When NbNi9Ga2 (space group P4/mmm, #123) is calculated with r2SCAN meta-GGA, the reflectance (450 nm) is 60 %, the reflectance (550 nm) is 63 %, the reflectance (633 nm) is 65 % and the reflectance (650 nm) is 67 %.

When Sr6Au5Sn (space group Immm, #71) is calculated with r2SCAN meta-GGA, the reflectance (450 nm) is 24 %, the reflectance (550 nm) is 53 %, the reflectance (633 nm) is 66 % and the reflectance (650 nm) is 67 %.

We ran r2SCAN meta-GGA on Ba2NiCuZn6 (space group Fm-3m, #225) and found that its reflectance (450 nm) is 59 %, its reflectance (550 nm) is 61 %, its reflectance (633 nm) is 54 % and its reflectance (650 nm) is 53 %.

When V4PtGa (space group Cmc2_1, #36) is calculated with r2SCAN meta-GGA, the reflectance (450 nm) is 57 %, the reflectance (550 nm) is 58 %, the reflectance (633 nm) is 60 % and the reflectance (650 nm) is 60 %.

When TaPd6Cu (space group P4/mmm, #123) is calculated with r2SCAN meta-GGA, the reflectance (450 nm) is 62 %, the reflectance (550 nm) is 65 %, the reflectance (633 nm) is 64 % and the reflectance (650 nm) is 63 %.

When Sr3In4Sn2 (space group C2/m, #12) is calculated with r2SCAN meta-GGA, the reflectance (450 nm) is 60 %, the reflectance (550 nm) is 58 %, the reflectance (633 nm) is 56 % and the reflectance (650 nm) is 56 %.

When MgTi4Rh5 (space group P4/mmm, #123) is calculated with r2SCAN meta-GGA, the reflectance (450 nm) is 48 %, the reflectance (550 nm) is 44 %, the reflectance (633 nm) is 45 % and the reflectance (650 nm) is 45 %.

We ran r2SCAN meta-GGA on PtCu4Au2 (space group I4/mmm) and found that its reflectance (450 nm) is 59 %, its reflectance (550 nm) is 59 %, its reflectance (633 nm) is 64 % and its reflectance (650 nm) is 65 %.

When Ti4V2Mo (space group R-3m, #166) is calculated with r2SCAN meta-GGA, the reflectance (450 nm) is 49 %, the reflectance (550 nm) is 52 %, the reflectance (633 nm) is 55 % and the reflectance (650 nm) is 57 %.

We ran r2SCAN meta-GGA on YbGaAl (space group P6_3/mmc, #194) and found that its reflectance (450 nm) is 52 %, its reflectance (550 nm) is 54 %, its reflectance (633 nm) is 54 % and its reflectance (650 nm) is 52 %.

When YHfPd2 (space group R-3m, #166) is calculated with r2SCAN meta-GGA, the reflectance (450 nm) is 40 %, the reflectance (550 nm) is 47 %, the reflectance (633 nm) is 56 % and the reflectance (650 nm) is 58 %.

When Cu9Al2Ge (space group P4/mmm, #123) is calculated with r2SCAN meta-GGA, the reflectance (450 nm) is 49 %, the reflectance (550 nm) is 59 %, the reflectance (633 nm) is 78 % and the reflectance (650 nm) is 79 %.

We ran r2SCAN meta-GGA on DyCu2Ge2 (space group I4/mmm, #139) and found that its reflectance (450 nm) is 48 %, its reflectance (550 nm) is 47 %, its reflectance (633 nm) is 51 % and its reflectance (650 nm) is 53 %.

When Pd8AlTe2 (space group C2/m) is calculated with r2SCAN meta-GGA, the reflectance (450 nm) is 48 %, the reflectance (550 nm) is 53 %, the reflectance (633 nm) is 56 % and the reflectance (650 nm) is 56 %.

We ran r2SCAN meta-GGA on Ni6RhIr (space group P-6m2, #187) and found that its reflectance (450 nm) is 67 %, its reflectance (550 nm) is 68 %, its reflectance (633 nm) is 69 % and its reflectance (650 nm) is 70 %.

When Y5MgAu4 (space group P4/mmm, #123) is calculated with r2SCAN meta-GGA, the reflectance (450 nm) is 39 %, the reflectance (550 nm) is 43 %, the reflectance (633 nm) is 52 % and the reflectance (650 nm) is 54 %.